Computed values

Compound  Space group  Case  Theory  Magnetic ions' share of the states at the poorer edge of that gap [%]
Mn2VSe3  R3m  double counting: following, kelvin: 600  PBEsol+DMFT at 600 K  39
double perovskite Ba2CoWO6  -  -  PBEsol+DMFT at 600 K  4
orthorhombic ZnFeMoO<sub>4</sub>  Imma, no. 74  double counting: following, kelvin: 600  PBEsol+DMFT at 600 K  72
orthorhombic Li<sub>2</sub>CoCl<sub>4</sub>  Cmmm, no. 65  double counting: following, kelvin: 600  PBEsol+DMFT at 600 K  53
monoclinic MnSiO<sub>3</sub>  C2/c, no. 15  -  PBEsol+DMFT at 600 K  0.0
spinel ZnFe<sub>2</sub>O<sub>4</sub>  Fd-3m, no. 227  double counting: following, kelvin: 600  PBEsol+DMFT at 600 K  43
orthorhombic La<sub>3</sub>FeO<sub>6</sub>  Cmc2<sub>1</sub>, no. 36  -  PBEsol+DMFT at 600 K  22
rhombohedral GaCrV<sub>2</sub>O<sub>6</sub>  R3, no. 146  double counting: following, kelvin: 600  PBEsol+DMFT at 600 K  56